Formula	Space group	Case	Functional	Phonon frequency below which 50% of the heat is carried [cm^-1]	Phonon frequency below which 90% of the heat is carried [cm^-1]
Zn3In2Te6	R3, rhombohedral	at 600 K	r2SCAN+rVV10	24	51
ZnPdF6	R-3, rhombohedral	at 600 K	DFT-r2SCAN	62	130